According to SevenNet-l3i5 (machine-learned potential), the (110) surface plane of intermetallic HfTiRuCu (#99) (6.6 Å thick) has an E_surf of 1.5 J/m².
According to DFT-PBEsol, the (110) surface plane of molybdenum monocarbide (#216) (11.5 Å thick) has an E_surf of 2.0 J/m².
According to DFT-PBEsol, the (100) surface plane of intermetallic PtCu5 (#12) (10.5 Å thick) has an E_surf of 1.9 J/m².
According to WC, the (110) surface plane of tetra-auricupride (AuCu) (8.1 Å thick) (remark: doubtful: it includes the strain energy of another functional's geometry) has an E_surf of 1.4 J/m².
According to DFT (LDA), the (001) surface of NiSi (Pmmn) (9.4 Å film) (remark: doubtful: it includes the strain energy of another functional's geometry) has an E_surf of 2.2 J/m².
According to AM05, the (100) surface plane of copper niobium oxide (CuNbO3) (#12) (7.6 Å thick) has an E_surf of 0.5 J/m².
According to DFT-PBEsol, the (010) surface plane of GeN4Si2 (#11) (5.9 Å thick) has an E_surf of 2.5 J/m².
At the RPBE level, the (110) surface plane of intermetallic Ti2GaAl (#47) (9.3 Å thick) (remark: doubtful: it includes the strain energy of another functional's geometry) shows an E_surf of 1.5 J/m².
At the PET-OMat-S (machine-learned potential) level, the (0001) surface plane of corundum-type gallium(III) oxide (4.5 Å thick) shows an E_surf of 1.0 J/m².
According to MEAM (force field), the (100) surface plane of intermetallic MnFeCo (#107) (7.0 Å thick) has an E_surf of 2.1 J/m².
At the optB88-vdW level, the (11-20) surface plane of Al3As4Ga2Sb (#160) (8.2 Å thick) (remark: doubtful: it includes the strain energy of another functional's geometry) shows an E_surf of 0.7 J/m².
According to DFT-r2SCAN, the (100) surface plane of α-PbO2-type germania (#60) (4.3 Å thick) has an E_surf of 1.6 J/m².
At the DFT-PBEsol level, the (010) surface of HfSiO4 (Cmmm) (9.8 Å film) shows an E_surf of 1.5 J/m².
At the SevenNet-l3i5 (machine-learned potential) level, the (010) surface plane of iron diantimonide (#58) (16.1 Å thick) shows an E_surf of 0.7 J/m².
At the DFT-PBE level, the (001) surface of epsilon-FeSi (P213) (6.7 Å film) (remark: doubtful) shows an E_surf of 2.4 J/m².
At the DFT-PBE level, the (100) surface plane of niobium manganese germanide (NbMnGe4) (#12) (16.8 Å thick) shows an E_surf of 0.8 J/m².
According to DFT-r2SCAN, the (010) surface plane of intermetallic Fe2Co (#69) (9.9 Å thick) (remark: doubtful: it includes the strain energy of another functional's geometry) has an E_surf of 2.6 J/m².
According to PET-MAD-S 1.6 (machine-learned potential), the (100) surface plane of potassium copper sulfide (KCuS2) (#63) (5.4 Å thick) has an E_surf of 0.2 J/m².
At the PBE+D3(BJ) level, the (001) surface plane of B1 cadmium selenide (17.0 Å thick) (remark: doubtful: it includes the strain energy of another functional's geometry) shows an E_surf of 0.5 J/m².
According to DFT (LDA), the (100) surface plane of intermetallic Ni3Sn (#59) (6.3 Å thick) (remark: doubtful: it includes the strain energy of another functional's geometry) has an E_surf of 2.1 J/m².
At the rigid-ion Morse (force field) level, the (11-20) surface plane of ilmenite-type zinc metatitanate (#148) (10.1 Å thick) shows an E_surf of 1.7 J/m².
At the PBE+D3 level, the (110) surface plane of orthorhombic tridymite (silicon dioxide) (#20) (4.4 Å thick) (remark: doubtful: it includes the strain energy of another functional's geometry) shows an E_surf of 0.7 J/m². Measurements on SiO2 (phase not stated) find a mean surface energy of 0.307 J/m² (silica).
At the PET-OMat-S (machine-learned potential) level, the (001) surface plane of iron (#225) (3.6 Å thick) shows an E_surf of 2.4 J/m². Experimentally, Fe (Im-3m) has a mean surface energy of 2.1 J/m² (generally measured just below the melting point).
At the DFT-r2SCAN level, the (110) surface of Cd2V2O7 (C2/m) (5.5 Å film) (remark: doubtful: it includes the strain energy of another functional's geometry) shows an E_surf of 0.6 J/m².
At the DFT-PBEsol level, the (100) surface plane of aluminium vanadate (#119) (7.4 Å thick) shows an E_surf of 0.4 J/m².
At the DFT (LDA) level, the (010) surface of CdZn2SSe2 (Cm) (4.1 Å film) (remark: doubtful: it includes the strain energy of another functional's geometry) shows an E_surf of 0.4 J/m².
At the DFT-PBE level, the (101) surface plane of L10 PdPt (9.1 Å thick) shows an E_surf of 1.4 J/m².
According to DFT-r2SCAN, the (100) surface plane of cobalt nickel silicide (Co2NiSi6) (#139) (3.8 Å thick) has an E_surf of 1.7 J/m².
At the DFT-PBEsol level, the (11-20) surface plane of ferroelectric LN (5.1 Å thick) (remark: doubtful: it includes the strain energy of another functional's geometry) shows an E_surf of 1.1 J/m².
According to DFT-PBEsol, the (010) surface plane of zirconium titanium silicide (ZrTiSi2) (#26) (5.1 Å thick) has an E_surf of 2.5 J/m².
According to rigid-ion Morse (force field), the (001) surface plane of high-temperature clinoenstatite (magnesium metasilicate) (#15) (9.8 Å thick) has an E_surf of 1.5 J/m².
At the MACE-MPA-0 (machine-learned potential) level, the (010) surface of CdHg2ZnS4 (Cm) (10.3 Å film) shows an E_surf of 0.2 J/m².